First-principles data

When the reaction CH3OH* → CH3O* + H* on Ru(0001) precovered with 1.9 chd per nm² (1.59 nm² cell, chd: 1,3-cyclohexadiene) is calculated with RPBE//rev-vdW-DF2, the reverse activation barrier from the separately adsorbed products is 1.17 eV. When the Si2H6* → SiH3SiH2* + H* reaction on PF3-precovered (3.1 PF3/nm²) RuSi(110) of CsCl type with Ru/Si termination (0.97 nm² surface supercell) is calculated with optB88-vdW//rev-vdW-DF2 (remark: the same calculation in rev-vdW-DF2 missed its lab check on clean surfaces' barriers; an adsorbate has partly split), the reverse activation barrier from the separately adsorbed products is 0.94 eV.